DFT (LDA) predicts that Rh3Pb2S2 (space group R-3m) (+2% biaxial strain in the (0001) plane) has a calculated electronic band gap of 0.00 eV.
DFT (r2SCAN) predicts that Ta₂NbSi₆ (space group C222) ((001)-plane biaxial strain: +1%) (remark: doubtful: the average over energy may be far from the value at the Fermi level itself, and can even change the other way) has a density of electronic states g(E) within roughly 0.2 eV on either side of the Fermi level of 0.335 states/eV per atom.
DFT (PBEsol) predicts that TiMo (space group R3̄m) (pressure: 6 GPa) has a density of electronic states g(E) within roughly 0.2 eV on either side of the Fermi level of 1.185 states/eV per atom and an avg. Fermi velocity vF of 4.362 10⁵ m/s.
DFT (r2SCAN) gives vacancy-ordered double perovskite Rb₂PtCl₆ a calculated smallest direct gap of 2.158 eV.